According to r²SCAN, InZn₂Ni₈ (space group C2/m, #12) has an energy of formation of -0.1 eV per atom.

At the r2SCAN+U level, delafossite CuFeO2 (space group R-3m) shows an energy of formation of -1.3 eV per atom. Experiment gives it a formation enthalpy of -1.38 eV/atom (single crystal, 298 K).